r²SCAN+rVV10 predicts that Rb4I2BrCl (P2/m) has a calculated SOC-corrected minimum direct gap of 4.00 eV.

DFT (r2SCAN) gives AgAs2 (P21/c) a main component Vzz of the EFG tensor at Ag of -6.95 ×10²¹ V/m² and an EFG asymmetry parameter η at the Ag site of 0.69.

DFT (r2SCAN) predicts that aluminium oxide (Pbcn) has an energy offset between the first and second valence bands of 0.06 eV.

r²SCAN+rVV10 predicts that Sc5SbTe4 (I4/m) has a Fermi-level density of states g(EF) in the presence of SOC of 0.68 per eV per atom.

DFT (r2SCAN) predicts that Sb-121 Mossbauer data on NdNi2Sb2 (P4/nmm) has a mean IS (vs. InSb) of 1.30 mm/s.

DFT (r2SCAN) predicts that Hf2FeCoPt2Al2 (P-4m2) has a modulus of the cobalt nuclear quadrupole coupling e²Qq/h of 3.14 MHz, a position of the highest-frequency peak in the cobalt NQR spectrum of 0.633 MHz, a main component Vzz of the EFG tensor at Al of 0.21 ×10²¹ V/m², an EFG asymmetry parameter η at the Al site of 0.83, a modulus of the aluminum nuclear quadrupole coupling e²Qq/h of 0.757 MHz and a position of the highest-frequency peak in the aluminum NQR spectrum of 0.206 MHz.

DFT (r2SCAN) gives VFe14Co (Cmmm) a ħω_p of 4.75 eV, a Fermi velocity vF (rms) of 4.24 ×10⁵ m/s, a product of resistivity and mean free path of 11.1 ×10⁻¹⁶ Ω m², an ωp,min of 4.65 eV, a highest plasma frequency ωp in any direction of 4.89 eV and a resistivity–mean free path product along the best axis of 10.2 ×10⁻¹⁶ Ω m².

DFT (r2SCAN) gives TiNi6Zn5 (P2/m) a bare conduction-electron plasma energy Ep of 3.67 eV, a minimum unscreened plasma energy over polarizations of 2.75 eV, a position of the lowest plasmon resonance of 13.87 eV, a plasmonic FOM (−Re ε/Im ε) at 633 nm of 0.13, a solar absorptivity of the opaque material of 39 % and a T_vis of a 10 nm film of 21 %.